First-principles data

| Formula | Space group | Case | Theory | Remark | Result |
|---|---|---|---|---|---|
| BN | P3m1 | Si substituting for B (site 1 of 2), under +1% of biaxial strain in the (0001) plane, 1 in 18 | HSE06@PBE | - | calculated gap between filled and empty levels 2.237 eV; net spin moment of the cell 1 μB; largest spin moment on one atom 0.270 μB |
| In3AlN4 | R3m | O substituting for N (site 1 of 4), 1 in 16 | DFT-PBEsol | - | calculated gap between filled and empty levels 0.000 eV |
| Mo2S2SeTe | P3m1 | Bi substituting for Te, 1 in 4 | DFT (LDA) | - | calculated gap between filled and empty levels 0.000 eV |
| α-Sr | - | - | DFT-PBE | - | calculated gap between filled and empty levels 0.000 eV |
| GeSi2 | C2/m, monoclinic | neutral Si vacancy (site 3 of 4), 72-atom host supercell | HSEsol | - | calculated gap between filled and empty levels 0.000 eV; largest spin moment on one atom 0.193 μB |
| GaAl3As3Bi | R3m, rhombohedral | neutral Al vacancy (next to 1 As and 3 Bi), 32-atom host supercell | DFT-PBEsol | - | calculated gap between filled and empty levels 0.000 eV |
| Bi5Sb3 | R3m | - | RPBE | - | calculated gap between filled and empty levels 0.000 eV |
| zinc-blende InAs | F-43m | Mg substituting for In, 6.25% Mg | RPBE | - | calculated gap between filled and empty levels 0.000 eV |
| spherocobaltite (CoCO3) | - | - | B3LYP | - | calculated gap between filled and empty levels 4.280 eV; largest spin moment on one atom 2.715 μB |
| ordered PbSe0.6Te0.4 | C2/m, monoclinic | neutral Pb-on-Te antisite defect, 30-atom host supercell | DFT-HSE06 | doubtful: the moment doesn't fit the electron count, so bands are partly filled on this k-mesh | calculated gap between filled and empty levels 0.000 eV; net spin moment of the cell 0.502 μB; largest spin moment on one atom 0.119 μB |
| ordered Sc0.5Al0.5N | R3m, rhombohedral | substitutional C on the N site (next to 3 Al and 1 Sc), 1 in every 14 substituted | PBE0 | - | calculated gap between filled and empty levels 3.184 eV; net spin moment of the cell 1 μB; largest spin moment on one atom 0.376 μB |
| ordered Hg0.5Zn0.5S0.5Se0.5 | P3m1, trigonal | neutral Zn-on-Hg antisite defect (site 4 of 4), 48-atom host supercell | AM05 | - | calculated gap between filled and empty levels 0.000 eV |
| BPS4 | I222, orthorhombic | neutral P-on-S antisite defect, 36-atom supercell at +2.4% (001) epitaxial strain | r²SCAN+D3(BJ) | - | calculated gap between filled and empty levels 1.052 eV |
| In3AlNP3 | Amm2, orthorhombic | - | DFT-r2SCAN | - | calculated gap between filled and empty levels 0.000 eV |
| NiAlF5 | C2/m, monoclinic | - | HSEsol | - | calculated gap between filled and empty levels 5.681 eV; largest spin moment on one atom 1.817 μB |
| cubic GaAs | - | neutral As-on-Ga antisite defect, 54-atom host supercell | DFT-PBE | - | calculated gap between filled and empty levels 0.000 eV |